According to PBE+D3(BJ), ordered LiCl0.8Br0.2 (I4/mmm) has a hole mass (harmonic mean over directions) of 0.982 m_e. According to rev-vdW-DF2, realgar (AsS) (P2_1/c) (+3.6% shear deformation between [010] and [001]) has a hole mass (harmonic mean over directions) of 1.190 m_e, an energy relative to the unstrained cell of 1.437 meV/atom and a shear stress of 0.516 GPa. At the r2SCAN+D3(BJ) level, ScInN2 (C2) shows a hole mass (harmonic mean over directions) of 1.494 m_e. According to GGA-PBE, LiBiO3 (R-3) (remark: doubtful) has a hole mass (harmonic mean over directions) of 3.613 m_e.